{"compound": "V4Ti2O9", "space_group": "P-3c1", "method": "HSE06", "theoretical band gap [eV]": 1.49}